First-principles data

Compound & Space group & System & Functional & Remark & Result \\
\hline
Ag2Au5In3Ni2 & Imm2 & - & r²SCAN & - & ΔEf -0.09 eV/atom \\
Cu3CsS2 & P-3m1 & As_S, 1 out of 12 & GGA-PBEsol & doubtful: the moment doesn't fit the electron count, so bands are partly filled on this k-mesh & calculated largest spacing between adjacent energy levels near the Fermi level 1.342 eV; calculated energy gap between occupied and unoccupied states 0.000 eV \\
6H-BaRuO3 & P63/mmc & Se substituting for O (site 2 of 2), 1 in 18 & GGA-PBEsol & - & DOS within ~0.4 eV of EF 0.702 states/eV per atom \\
Zn5Cu4Pd & P4/mmm & - & SOGGA & - & DOS within ~0.2 eV of EF 0.295 states/eV per atom \\
ordered PdIn0.5Ga0.5 & P4/mmm & (110) surface plane, t_film = 10.9 Å & HSE & - & calculated energy band gap 0.00 eV \\
AlCu6Co & R-3m & (11-20) surface plane, t_film = 8.0 Å & HSE & - & DOS within ~0.2 eV of EF 0.259 states/eV per atom; near-EF spin polarization -5.03 %; highest spin magnetic moment among all atomic sites 1.980 Bohr magnetons \\
NbRuNiAl & I-4m2 & Co substituting for Ru, 1 in 8 & GGA-PBEsol & - & cell length a 3.993 Å; cell length c 6.872 Å; mean dopant-site bond length (CN = 12) 2.671 Å; relative change in mean atomic volume -0.802 % \\
CoTlCl3 & P6_3/mmc & (10-10) surface plane, t_film = 11.7 Å & r²SCAN & doubtful: the run may have ended in a false, metastable or unconverged electronic or spin state & electron affinity 5.37 eV \\